At the r2SCAN level, ScCuPb (Pnma) shows a compression modulus of 83 GPa.

At the r2SCAN level, NaCl-type GdSb shows a compression modulus of 61 GPa.

At the r2SCAN+rVV10 level, Rb₃Au₃As₂ (R3̄m, #166) shows a density ρ of 7.09 g/cm³, an energy relative to the most stable decomposition products of -66 meV/atom and a cohesive energy of 3.05 eV atom⁻¹.

According to r2SCAN, NdFeNi₃B (P6/mmm, #191) has an enthalpy of formation of -0.29 eV atom⁻¹.

At the PBEsol level, half-Heusler LiInSn shows a calculated band gap Eg of 0.00 eV.

According to PBE, RbTaO3 (Pm-3m) has a shear modulus of 124.7 GPa and a Young's modulus (Y) of 305 GPa.

At the r2SCAN+U level, Ag₂BaMnV₂O₈ (P3̄, #147) (remark: the magnetic order is undecided) shows a total magnetic moment per atom of 0.36 μB/atom.

At the r2SCAN+U+rVV10 level, Ni(OH)₃ (C2, #5) shows a total magnetic moment per atom of 0.00 μB/atom.

According to r2SCAN+rVV10, Cu₄NbS₄Cl (Ima2, #46) has an enthalpy of formation of -0.66 eV atom⁻¹.

At the r2SCANh level, Cu₂GaTe₂I (I4̄m2, #119) shows an enthalpy of formation of -0.36 eV atom⁻¹.

At the rev-vdW-DF2 level, TlOH (P3̄m1, #164) shows an enthalpy of formation of -0.80 eV atom⁻¹. In the lab, TlOH (phase not stated) shows a formation enthalpy of -56.9 kcal/mol (298 K).

At the r2SCAN+U level, Li₃Cr₂O₅ (P1, #1) shows a largest site-resolved magnetic moment of 2.36 μ_B, a μ0M of 0.00 T and a FM stabilisation energy against the most favourable competing order of -9 meV per magnetic atom.

At the r2SCAN level, BaTiS3 (C2221) shows a density ρ of 4.01 g/cm³ and a cohesive energy of 5.05 eV atom⁻¹.

At the r2SCAN level, CsP₂N₃F₂ (P31m, #157) shows a total magnetic moment per atom of 0.00 μB/atom.

According to HSE06, CsBaPdS₇ (Cm, #8) has a calculated smallest direct gap of 2.06 eV.

According to r2SCAN, cubic perovskite BaZrO₃ has a density ρ of 6.18 g/cm³, an energy relative to the most stable decomposition products of -69 meV/atom and a cohesive energy of 6.85 eV atom⁻¹. As measured, it has a density of 6.26 g/cm³ (cubic, theoretical (X-ray) density).

According to r2SCAN+U, CrTaO₄ (P2₁/c, #14) has a largest site-resolved magnetic moment of 2.46 μ_B, a μ0M of 0.00 T and a FM stabilisation energy against the most favourable competing order of -3.2 meV per magnetic atom.

According to an optimally tuned hybrid with spin-orbit coupling, Ba2LuTaO6 (Fm-3m) has a calculated band gap Eg of 5.63 eV.

At the PBEsol level, Cu₂Mg₃S₄ (R3̄m, #166) shows a calculated smallest direct gap of 1.56 eV.

At the PBE level, Na₃Sr₂Ir₃O₁₂ (P6̄2m, #189) shows a total magnetic moment per atom of 0.07 μB/atom.

At the r2SCAN+rVV10 level, BeP₂O₅F₂ (I2₁3, #199) shows a volume of 27.3 Å^3/atom.

At the r2SCAN level, PaNSe (P4/nmm, #129) shows a density ρ of 10.11 g/cm³, an energy relative to the most stable decomposition products of -218 meV/atom and a cohesive energy of 6.58 eV atom⁻¹.

According to r2SCAN, CaNiPt (Imma, #74) has a total magnetic moment per atom of 0.00 μB/atom.

At the r2SCAN level, Li₄ReO₅ (I4/m, #87) shows a total magnetic moment per atom of 0.00 μB/atom.

At the PBE level, CdTe (P4/nmm, #129) shows a density ρ of 5.56 g/cm³, an energy relative to the most stable decomposition products of 125 meV/atom and a cohesive energy of 1.92 eV atom⁻¹. In experiments on CdTe (F-43m), the cohesive energy is 2.06 eV per atom (heats of formation). In experiments on CdTe (phase not stated), the density is 5.87 g/cm³ (4 K).

According to r2SCAN, KNaS (P4/nmm, #129) has an enthalpy of formation of -1.29 eV atom⁻¹.

According to HSE06, AgSrBiTe₃ (Cmcm, #63) has a calculated band gap Eg of 1.58 eV.

According to DD-r2SCANH with spin-orbit coupling, rock-salt RbBr (Fm-3m) has an offset of the lowest direct gap above the band gap computed with DD-r²SCANH of 0.00 eV.

According to r2SCAN+rVV10, PdGeS (Pca2₁, #29) has a total magnetic moment per atom of 0.00 μB/atom.

At the r2SCAN level, W₂NiB₂ (Immm, #71) shows an enthalpy of formation of -0.46 eV atom⁻¹.

At the r2SCAN+rVV10 level, FeGaN₂ (Pna2₁, #33) shows a total magnetic moment per atom of 0.00 μB/atom.

At the PBEsol level, NdPd₂Ag₅ (I4/mmm, #139) shows an enthalpy of formation of -0.30 eV atom⁻¹.